Calculations on bromine in an interstitial position in rhodium silicide in Pnma (other low-energy position, Br in place of a host Si pushed off-site, Br neighbors Rh ×6 and Si ×3, Br offset 0.09 Å from the nearest regular Si lattice site) with PBEsol on rescaled r2SCAN geometries (remark: not checked against measurements; the lowest interstitial has a host atom off its site, which may take a high barrier to reach; the small cell strains the interstitial, raising its energy) yield a relative energy (above r2SCAN's most stable site, which has Br next to 6 Rh and 4 Si, host Si displaced off the lattice sites; without zero-point energy) of 0.06 eV. Calculations on phosphorus in an interstitial position in TiAlN₂ in I4₁/amd (another low-energy site, P kicks out an N and takes its site, P next to 3 Al, 3 Ti and 2 N, host N displaced off lattice sites, 0.08 Å from the nearest ideal N site) with RPBE on rescaled r2SCAN geometries (remark: not checked against measurements; the small cell strains the interstitial, raising its energy) yield a relative energy (above r2SCAN's most stable site, which has P next to 3 Al and 3 Ti and 2 N, host N displaced off the lattice sites; without zero-point energy) of 0.13 eV. With DFT (r2SCAN), we obtain for oxygen in an interstitial position in zirconium diboride in P6/mmm (other low-energy O position, CN = 1 (B), 1.29 Å to the nearest regular B lattice site) (remark: not checked against measurements) a relative energy (above r2SCAN's most stable site, which has O next to 2 B; without zero-point energy) of 0.14 eV. With r2SCAN+rVV10 on rescaled r2SCAN geometries, we obtain for argon in an interstitial position in trinickel silicide in Pm-3m (another low site, Ar takes a site of Si and pushes that atom out, Ar next to 11 Ni and 2 Si, host Si/Ni displaced off the lattice sites, 0.51 Å from the nearest ideal Si site) (remark: not checked against measurements; the lowest interstitial has a host atom off its site, which may take a high barrier to reach; the small cell strains the interstitial, raising its energy) a relative energy (above r2SCAN's most stable site, which has Ar next to 11 Ni and 1 Si, one Si atom moved from its own site to a site of Ni, host Ni displaced off the lattice sites; without zero-point energy) of 0.08 eV.